Computed values

Within optB86b-vdW, rock-salt AgBr (space group Fm-3m) is found to have an enthalpy of formation of -0.3 eV/atom. Experiment gives it a formation enthalpy of -100 kJ/mol (NaCl type).